Simulation summary

* amorphous HfO2 with 6.7 OH/nm², reaction O-H* + InCp → O-In* + CpH (InCp = (cyclopentadienyl)indium), 1.19 nm² cell, gas at 10 Pa: transition-state theory on HSE06-D3(BJ)//r²SCAN+rVV10 (remark: r2SCAN+rVV10 missed its lab check on sticking probabilities; one patch of a glass that a learned potential made) base-10 logarithm of the per-site net rate in s⁻¹ at 150 °C, assuming no competing reactions 1.6, base-10 logarithm of the per-site net rate in s⁻¹ at 250 °C, assuming no competing reactions 1.3, base-10 logarithm of the per-site net rate in s⁻¹ at 350 °C, assuming no competing reactions 1.1, base-10 logarithm of the per-site net rate in s⁻¹ at 450 °C, assuming no competing reactions 1.0
* amorphous SiO2 with 4.1 OH/nm², reaction O-[C3H9Si]* + Mn(iPr-amd)2 → O-Mn(iPr-amd)* + [C3H9Si]iPr-amd (Mn(iPr-amd)2 = bis(N,N'-diisopropylacetamidinato)manganese) at a full inhibitor layer of (dimethylamino)trimethylsilane (bound by SiMe3(NMe2) + H* → SiC3H9* + C2H7N; 2.8 per nm²), 1.45 nm² cell, gas at 10 Pa: transition-state theory on optB88-vdW//r²SCAN+rVV10 (remark: not checked against measurements; a higher saddle may lie on the way; an unconfirmed saddle; one patch of a glass that a learned potential made; the slab has a lower form; with estimated vibrations) log10 k_fwd (k_fwd in s⁻¹, adsorbed reactant) at 250 °C -24.9
* bare (111) face of copper, reaction Ir(MeCp)(chd) → C12H14Ir* + H* (by C-H scission; Ir(MeCp)(chd) = (1,3-cyclohexadiene)(methylcyclopentadienyl)iridium) at a full inhibitor layer of aniline (bound by aniline → C6H6N* + ½ H2; 5.4 per nm²), less one molecule per cell,, 1.48 nm² cell, gas at 10 Pa: transition-state theory on rev-vdW-DF2//r²SCAN+rVV10 (remark: not checked against measurements; assumes that the H is carried off; with estimated vibrations) base-10 logarithm of the per-site net rate in s⁻¹ at 150 °C, assuming no competing reactions -28.2, base-10 logarithm of the per-site net rate in s⁻¹ at 250 °C, assuming no competing reactions -23.0, base-10 logarithm of the per-site net rate in s⁻¹ at 350 °C, assuming no competing reactions -19.4
* H/O/TiN(111) with a full O layer on the next-layer N sites and an H:O ratio of 1:3, H sitting on O, reaction CoCp(CO)2 → Co(C5H5)(CO)* + CO (CoCp(CO)2 = dicarbonyl(cyclopentadienyl)cobalt), 0.93 nm² cell: RPBE//r²SCAN+rVV10 (remark: not checked against measurements; a structure isn't fully relaxed) reaction energy to the adsorbed products, relative to the separated reactants 2.29 eV, energy of desorption of the volatile product -0.14 eV
* bare (110) face of tungsten, isopropoxodimethylaluminium adsorbed on a full inhibitor layer of aniline (bound by aniline → C6H6N* + ½ H2; 2.7 per nm²), less one molecule per cell,, 1.48 nm² cell: rev-vdW-DF2//r²SCAN+rVV10 (remark: not checked against measurements) molecular adsorption energy (negative if bound) -1.78 eV
* amorphous Al2O3 with 7.2 OH/nm², reaction O-H* + AlMe2(OiPr) → O-AlMe2* + iPrOH (AlMe2(OiPr) = isopropoxodimethylaluminium) at a full inhibitor layer of (dimethylamino)trimethylsilane (bound by SiMe3(NMe2) + H* → SiC3H9* + C2H7N; 2.7 per nm²), 1.11 nm² cell, gas at 10 Pa: transition-state theory on optB88-vdW//r²SCAN+rVV10 (remark: not checked against measurements; one patch of a glass that a learned potential made; the slab has a lower form; the top may be a constrained point on the way into the layer; with estimated vibrations) log10 k_fwd (k_fwd in s⁻¹, adsorbed reactant) at 250 °C 3.2, log k_b (base 10, backward reaction, s⁻¹) at 250 °C 3.2, log10 of the fraction of impinging molecules that react at 250 °C -5.7
* bare (111) face of rhodium, bis(ethylcyclopentadienyl)ruthenium adsorbed, 0.99 nm² cell, gas at 10 Pa: transition-state theory on rev-vdW-DF2//r²SCAN+rVV10 (remark: this method missed its lab check on desorption; crowded by its periodic images; its electronic state is in doubt; r2SCAN+rVV10's magnetism here may be an artefact; the adsorbed molecule has a nearly broken bond) log₁₀ of the equilibrium fractional surface coverage of the undissociated molecule at 250 °C, reactions excluded 0.0
* bare (0001) face of ruthenium, reaction Al(iBu)3 → C12H26Al* + H* (by C-H scission; Al(iBu)3 = triisobutylaluminium) at a full inhibitor layer of butanethiol (bound by BuSH → C4H9S* + ½ H2; 5.7 per nm²), less one molecule per cell,, 1.57 nm² cell: r²SCAN+rVV10 (remark: an unconfirmed saddle) Bader net atomic charge of the reacting Ru at the saddle point 0.11 e, Bader net atomic charge of the reacting C at the saddle point -0.19 e, Bader net atomic charge of the reacting H at the saddle point -0.06 e
* bare Ir(111), inhibitor layer of butanethiol (bound by BuSH → C4H9S* + ½ H2), 1.59 nm² cell: rev-vdW-DF2//r²SCAN+rVV10 (remark: r2SCAN+rVV10 missed its lab check on layers' densities and losses) reaction energy per added molecule from 0 to 0.6 per nm² -2.02 eV
* a-MoO3 with 4.1 OH/nm² (Mo native oxide model), reaction O-H* + MoO2Cl2 → O-MoO2Cl* + HCl at a full inhibitor layer of bis(dimethylamino)dimethylsilane (bound by SiMe2(NMe2)2 + H* → SiC4H12N* + C2H7N; 2.0 per nm²), 1.46 nm² cell: r²SCAN+rVV10 (remark: not checked against measurements; one patch of a glass that a learned potential made) reaction energy to the adsorbed products, relative to the separated reactants -0.34 eV, reaction energy from the separated reactants to the separated products -0.05 eV
* β-Si3N4(0001) surface terminated with 6.0 OH nm⁻² and 6.0 NH nm⁻², reaction Mo(PhEt)2 → Mo(PhEt)* + PhEt (Mo(PhEt)2 = bis(ethylbenzene)molybdenum), 1.50 nm² cell, gas at 10 Pa: transition-state theory on rev-vdW-DF2//r²SCAN+rVV10 (remark: this method missed its lab check on sticking probabilities; a higher saddle may lie on the way; a lower path may exist; an upper limit; the final products' energy is unknown; the product isn't quite the equation's; the slab has a lower form; with estimated vibrations) base-10 logarithm of the per-site net rate in s⁻¹ at 150 °C, assuming no competing reactions -19.8, base-10 logarithm of the per-site net rate in s⁻¹ at 250 °C, assuming no competing reactions -16.3, base-10 logarithm of the per-site net rate in s⁻¹ at 350 °C, assuming no competing reactions -13.9, base-10 logarithm of the per-site net rate in s⁻¹ at 450 °C, assuming no competing reactions -12.2
* bare (110) face of molybdenum, reaction AlCl3 → AlCl2* + Cl* at a full inhibitor layer of butanethiol (bound by BuSH → C4H9S* + ½ H2; 5.9 per nm²), 1.54 nm² cell: optB88-vdW//r²SCAN+rVV10 (remark: not checked against measurements; other bonds change too; the inhibitors move aside, over an unknown barrier) reaction energy to the adsorbed products, relative to the separated reactants -0.24 eV